1. Cu5GaO3S (P21/c): r2SCAN+rVV10 formation energy -0.78 eV/atom